{"compound": "Cu2O4ScY", "space_group": "P-3m1", "method": "r2SCAN+D3(BJ)-ATM", "remark": "doubtful", "mh* (harmonic average over directions) [mₑ]": 4.678}
{"compound": "ordered Ga0.6Al0.4As0.2Sb0.8", "space_group": "Imm2", "method": "AM05", "remark": "doubtful: the gap is so narrow that the bands may be inverted", "mh* (harmonic average over directions) [mₑ]": 0.068}
{"compound": "RbNaMg2P2", "space_group": "P4mm", "method": "BEEF-vdW", "remark": "doubtful", "mh* (harmonic average over directions) [mₑ]": 0.767}
{"compound": "Ga2Sb2TeS3Se2", "space_group": "P1", "method": "r2SCAN meta-GGA", "remark": "doubtful", "mh* (harmonic average over directions) [mₑ]": 0.694}
{"compound": "AgAlGa4Se8", "space_group": "P-42m", "method": "DFT (PBEsol)", "mh* (harmonic average over directions) [mₑ]": 0.787, "VRH shear modulus G [GPa]": 19.77, "modulus of elasticity (Hill average) [GPa]": 50.69, "elastic modulus C11 [GPa]": 63.24, "elastic modulus C12 [GPa]": 40.74}
{"compound": "HgKLiS2", "space_group": "I-4m2", "method": "r2SCAN+rVV10", "mh* (harmonic average over directions) [mₑ]": 0.526}
{"compound": "AuBrRb2", "space_group": "Fm-3m", "method": "PBEsol+SOC", "mh* (harmonic average over directions) [mₑ]": 0.900}
{"compound": "MgCdSi2Sb3P", "space_group": "P1", "method": "DFT (PBEsol)", "mh* (harmonic average over directions) [mₑ]": 0.176, "VRH shear modulus G [GPa]": 23.82, "modulus of elasticity (Hill average) [GPa]": 62.32, "ω_max(Γ) of the simulation cell [cm⁻¹]": 432.3, "formation energy referenced to the I-4 phases of MgCdSi2P4 and MgCdSi2Sb4 [meV atom⁻¹]": 18.63, "Voigt-Reuss-Hill Poisson ratio ν_VRH": 0.308}
{"compound": "Be3Mg2S2Se3", "space_group": "R3m", "method": "DFT (PBEsol)", "mh* (harmonic average over directions) [mₑ]": 0.622}
{"compound": "NaO8ScW2", "space_group": "I-4", "method": "DFT (PBEsol)", "remark": "doubtful", "mh* (harmonic average over directions) [mₑ]": 2.078}
{"compound": "C4Hf2SiTi", "space_group": "P3m1", "method": "SCAN+rVV10", "remark": "doubtful", "mh* (harmonic average over directions) [mₑ]": 3.269}
{"compound": "BaO4Y2", "space_group": "Fd-3m", "method": "r2SCAN meta-GGA", "mh* (harmonic average over directions) [mₑ]": 1.434}
{"compound": "Lu3GaC2F4", "space_group": "Cm", "method": "optB88-vdW", "remark": "doubtful", "mh* (harmonic average over directions) [mₑ]": 0.830}
{"compound": "Cd3Mn2SeTe4", "space_group": "I-4m2", "method": "r2SCAN meta-GGA", "remark": "not the ground state", "mh* (harmonic average over directions) [mₑ]": 0.313, "maximum local spin moment [μ_B]": 4.543}
{"compound": "ordered Cs0.5Rb0.5LiTe", "space_group": "P4mm", "method": "r2SCAN meta-GGA", "mh* (harmonic average over directions) [mₑ]": 0.802}
{"compound": "Br5Cs2Ni", "space_group": "I4mm", "method": "DFT (PBEsol)", "remark": "doubtful: the gap is so narrow that the bands may be inverted", "mh* (harmonic average over directions) [mₑ]": 1.306}